Computed values

trigonal Hf3Ta2CrN6 in No. 156 by AM05 -> magnetic moment 0.2 μB per atom
orthorhombic CsNpCuS3 in No. 63, +3% [010] uniaxial strain by DFT (LDA) -> magnetic moment 0.5 μB per atom
orthorhombic TiWMoCo in No. 44, +0.5% [010] uniaxial strain by DFT-PBEsol -> magnetic moment 0.3 μB per atom
tetragonal HfZrTi2Mn2Ru2 in No. 115 by DFT-r2SCAN (remark: doubtful) -> magnetic moment 0.2 μB per atom
tetragonal Co4Pt5Cu in No. 123 by DFT-r2SCAN -> magnetic moment 1.0 μB per atom
Mo4Ir3Ni3 in P3m1 by DFT (LDA) -> magnetic moment 0.0 μB per atom
cubic perovskite LaFeO3 by DFT (LDA) -> magnetic moment 0.6 μB per atom; vs lab value: LaFeO3 (orthorhombic perovskite, Pnma): saturation moment per atom = 0.0088 μB (single crystal, in a saturating field, weak ferromagnetic moment of canted antiferromagnet)
rhombohedral Mo3Co2Cu3 in No. 155, in the Mo3Ir2Cu3 lattice by r²SCAN+rVV10 -> magnetic moment 0.3 μB per atom